Within r²SCAN + dilute-defect thermodynamics with r²SCAN vibrations, an Al monovacancy in Al$_{3}$Zr (No. 139) (Strukturbericht D023, Wyckoff position of multiplicity 4, point symmetry 4mm) (remark: this method missed its lab check on diffusion in compounds) is found to have a log10 c$_{eq}$ (per lattice site) at 400 °C, stoichiometric composition of -11.9, a log10 of the equilibrium defect concentration per lattice site at 400 °C with 0.2 at.% excess Al of -14.8 and a log10 of the equilibrium defect concentration per lattice site at 400 °C with 0.2 at.% excess Zr of -9.6. Within scalar-relativistic r²SCAN, an isolated pair of neutral Co and Lu atoms (lowest electronic state found, spin-unrestricted) is found to have a number of unpaired electrons (n$_{α}$ − n$_{β}$) at r = 1.6 Å of 0.00, a number of unpaired electrons (n$_{α}$ − n$_{β}$) at r = 1.8 Å of 0.00 and a number of unpaired electrons (n$_{α}$ − n$_{β}$) at r = 2 Å of 2.